First-principles data

alpha-quartz SiO2 (P3221), Ge on Si's site next to interstitial K, charge 0, spin 1/2, about C1 symmetry, nucleus: K with 8 O at 2.43 to 2.88 Å, part of the defect, 3.09 Å from the atom with the most spin; PBEsol on HSE06 geometries (remark: this charge is never the stable one); ³⁹K quadrupole coupling χ = eQV_zz/h: -4.66 MHz; ∫(ρ↑ − ρ↓) dV over the atom's Voronoi cell: 0.002 electrons